zircon-type LuPO4 in I41/amd was studied in r²SCAN, where its E_ST (hole) equals 0.51 eV and its separation between the STH level and the top of the valence band equals 1.64 eV.
Within r²SCAN, Cs2TiF6 in P-3m1 is found to have an E_ST (hole) of 1.74 eV, a separation between the STH level and the top of the valence band of 3.95 eV and a hole hopping activation energy E_a of 0.15 eV.
beta-HfB2O5 was studied in r²SCAN, where its E_ST (hole) equals 0.72 eV and its separation between the STH level and the top of the valence band equals 1.92 eV.
Ti(SO3)(SO4) in P3 was studied in r²SCAN+rVV10, where its E_ST (hole) equals 1.21 eV and its separation between the STH level and the top of the valence band equals 2.48 eV.
Within r²SCAN, SrCa3O4 in Pm-3m is found to have an E_ST (hole) of 0.41 eV and a separation between the STH level and the top of the valence band of 1.14 eV.
Within r²SCAN, YAgO2 in R-3m (remark: no self-trapped carrier was found) is found to have an E_ST (hole) of 0.00 eV.
CsScO2 in P63/mmc was studied in r²SCAN+rVV10, where its E_ST (hole) equals 0.23 eV and its separation between the STH level and the top of the valence band equals 1.23 eV.
TlAlO2 in Pna21 was studied in r²SCAN, where its E_ST (hole) equals 0.39 eV and its separation between the STH level and the top of the valence band equals 1.39 eV.
Ba2(PO4)I in Pbcm was studied in r²SCAN, where its E_ST (hole) equals 0.61 eV and its separation between the STH level and the top of the valence band equals 1.81 eV.
Within r²SCAN, NaScO2 in P63/mmc is found to have an E_ST (hole) of 0.34 eV and a separation between the STH level and the top of the valence band of 1.10 eV.
Cs3Cd2Cl2F5 in I4/mmm was studied in r²SCAN, where its E_ST (hole) equals 0.70 eV and its separation between the STH level and the top of the valence band equals 1.80 eV.
delafossite CuAlO2 in R-3m was studied in r²SCAN+rVV10 (remark: no self-trapped carrier was found), where its E_ST (hole) equals 0.00 eV.
Within r²SCAN, orthorhombic LaBO3 is found to have an E_ST (hole) of 0.73 eV and a separation between the STH level and the top of the valence band of 2.08 eV.
Within r²SCAN+rVV10, B4O5S in P1 is found to have an E_ST (hole) of 0.50 eV and a separation between the STH level and the top of the valence band of 1.32 eV.
Within r²SCAN, CsRb2BiV2O8 in P-3m1 is found to have an E_ST (hole) of 0.83 eV and a separation between the STH level and the top of the valence band of 1.78 eV.
Within r²SCAN, K2H2TeO5 in P-1 is found to have an E_ST (hole) of 1.29 eV and a separation between the STH level and the top of the valence band of 3.03 eV.
Within r²SCAN+rVV10, Sr4Ca2Se3Cl6 in P31m is found to have an E_ST (hole) of 0.41 eV, a separation between the STH level and the top of the valence band of 1.42 eV and a hole hopping activation energy E_a of 0.16 eV.
Within r²SCAN+rVV10, Mg(IO3)2 in P21 is found to have an E_ST (hole) of 0.48 eV and a separation between the STH level and the top of the valence band of 1.22 eV.
RbGeBr3 in P21/m was studied in r²SCAN+rVV10, where its E_ST (hole) equals 0.64 eV and its separation between the STH level and the top of the valence band equals 1.70 eV.
Ba2MgTeO6 in Fm-3m was studied in r²SCAN+rVV10, where its E_ST (hole) equals 0.31 eV and its separation between the STH level and the top of the valence band equals 1.33 eV.
Cs2KAlO3 in C2/m was studied in r²SCAN, where its E_ST (hole) equals 0.73 eV and its separation between the STH level and the top of the valence band equals 1.82 eV.
ScBO3 in C2/c was studied in r²SCAN, where its E_ST (hole) equals 0.84 eV and its separation between the STH level and the top of the valence band equals 2.63 eV.
Within r²SCAN, Y2O2(SO4) in I-42m is found to have an E_ST (hole) of 0.92 eV and a separation between the STH level and the top of the valence band of 2.43 eV.
BiCl3 in Pnma was studied in r²SCAN+rVV10, where its E_ST (hole) equals 0.83 eV and its separation between the STH level and the top of the valence band equals 2.53 eV.
Rb2MgCl4 in I4/mmm was studied in r²SCAN, where its E_ST (hole) equals 0.99 eV, its separation between the STH level and the top of the valence band equals 2.77 eV and its hole hopping activation energy E_a equals 0.25 eV.
Within r²SCAN+rVV10, CaGeCl4 in C2 is found to have an E_ST (hole) of 0.77 eV and a separation between the STH level and the top of the valence band of 2.00 eV.
CsLi2F3 in P4/mmm was studied in r²SCAN, where its E_ST (hole) equals 1.52 eV and its separation between the STH level and the top of the valence band equals 4.58 eV.